1. HMe-amd adsorbed on Al/Rh-terminated RhAl(110), HMe-amd: N,N'-dimethylacetamidine: detailed balance with unit sticking on r²SCAN+rVV10//rev-vdW-DF2 (remark: the same calculation in rev-vdW-DF2 missed its lab check on binding energies) log10 of the thermal desorption rate constant k_des in s⁻¹ at 200 °C 4.0, log10 of the thermal desorption rate constant k_des in s⁻¹ at 300 °C 6.8, log10 of the thermal desorption rate constant k_des in s⁻¹ at 400 °C 8.7
2. stepped 4H-SiC(000-1) surface with bilayer steps, H-terminated except at the reaction site, reaction CH3* + H* → CH2* + H2(g) (elimination from an adsorbed fragment; the group's H leaves with the other site's H, and its C atom bonds to that site) at an atom of a step's edge and the lower terrace's nearest (Si-CH3 and C-H), periodic surface cell, 2.62 nm²: r²SCAN+rVV10 (remark: not checked against measurements) reaction energy to the separated products 2.63 eV, energy of reaction to the adsorbed products (desorption not included) 2.59 eV, desorption energy of the gaseous product 0.04 eV
3. interstitial C at the Si-terminated NiSi2(111) ∥ Ta-terminated WC-prototype TaN(0001) coincidence interface, A = 0.88 nm² per solute, coincidence lattice of 7:12 surface meshes, azimuthal rotation 10.9°, TaN strained by -1% and -1%: PBEsol (remark: the same calculation in r2SCAN missed its lab check; an idealized interface, with no sites tried inside the TaN; the conductor would break within itself first) free-surface minus interface segregation energy per solute atom (Rice-Wang, negative = embrittling), with the solute on the NiSi2 fracture surface 1.46 eV
4. baddeleyite-type HfO2, substitutional silicon impurity at the hafnium site, lowest-energy configuration for each charge state: HSE06 (remark: the supercell may bias an open shell's anisotropy; it may have changed its form; not checked against measurements) thermodynamic transition level ε(+1/0) relative to the valence band maximum under -2% biaxial strain in the (001) plane 0.765 eV
5. gaseous SnMe3(SiMe3), name: trimethyl(trimethylsilyl)tin: ωB97M-V//ωB97X-D3(BJ) (remark: the ion is at best metastable) weight of Sn-centered 5p orbitals in the relaxed anion's excess-electron orbital 31 %, weight of C-centered 2p orbitals in the relaxed anion's excess-electron orbital 16 %, weight of Si-centered 3p orbitals in the relaxed anion's excess-electron orbital 13 %, weight of Sn-centered 5s orbitals in the relaxed anion's excess-electron orbital 12 %, weight of Si-centered 3s orbitals in the relaxed anion's excess-electron orbital 8 %, weight of C-centered 2s orbitals in the relaxed anion's excess-electron orbital 6 %
6. gas-phase dissociative electron attachment e⁻ + SnH(OMe)2 → Sn(OMe)2⁻ + H: r²SCAN-D4//ωB97X-D3(BJ) (remark: not checked against measurements) E_th (thermochemical, 0 K) 0.25 eV
7. ZrSiO4 with an amorphous structure, reaction Zr-O + H2O → Zr-OH + H-O of one molecule with one Zr-O bond, product structure, from one representative bond of length 2.12 Å between the attacked Zr (bound to 7 O) and the departing O (bound to 3 Zr, at 109° and 132° to the bond): r²SCAN+rVV10 (remark: a learned potential made the glass; other bonds change too; the attacked bond doesn't fully break) Bader effective charge of the Zr being attacked 2.68 e, Bader charge q(O) of the leaving atom -1.32 e, net Bader charge on the reacting molecule's O -1.28 e, Bader effective charge of the H atom that undergoes transfer 0.66 e
8. gas-phase reaction Hf(tBu)(NMe2)3 → HfH(NMe2)3 + Me2C=CH2: r²SCAN-D4//PBE0-D3(BJ) (remark: not checked against measurements) one-step activation enthalpy at 298 K 129.7 kJ mol⁻¹
9. amorphous In-Ga-Zn oxide (In:Ga:Zn = 2:2:1), O atom (bonded to 1 In, 1 Ga and 2 Zn; 3.71 Å from the defect) at interstitial H (charge +1; as a hydroxyl; nearest metals Zn at 2.4 Å, Zn at 2.6 Å, In at 2.7 Å, In at 2.7 Å and In at 2.8 Å): r2SCAN (remark: not checked against measurements; a learned potential made the glass; without the cell's charged background, about 0.2 eV higher per unit of positive charge; with the core hole its sign may differ) initial-state oxygen 1s core-electron binding energy minus its mean value in the film without defects -0.04 eV, initial-state ΔBE(O 1s) vs. the same atom without the defect 0.07 eV
10. gaseous RuF3(OH), name: trifluoro(hydroxo)ruthenium: r²SCAN-D4//ωB97X-D3(BJ) (remark: not checked against measurements) negative-ion vertical detachment energy 3.67 eV
11. an O vacancy with added 2 H near the interface of amorphous HfO2 on amorphous InGaZnO4, 5.7 Å into the amorphous HfO2 from interface 1: HSE06 (remark: one site in one model) integrated spin density in charge state 0 0.00 Bohr magnetons
12. the reaction SiN(CH3)2* + H* → HN(CH3)2* + Si* on Si-terminated MnP-type RhSi(011) (axes b < a < c): harmonic transition-state theory on rev-vdW-DF2 (remark: this method missed its lab check on barriers; only an estimate, as no saddle converged) common logarithm of the rate constant of the forward reaction in s⁻¹ per site, at 200 °C and unit coverages 5.7, common logarithm of the rate constant of the forward reaction in s⁻¹ per site, at 300 °C and unit coverages 7.0, common logarithm of the rate constant of the forward reaction in s⁻¹ per site, at 400 °C and unit coverages 7.9, log10 of the reverse rate constant in s⁻¹ at 300 °C, per site at unit coverages 5.0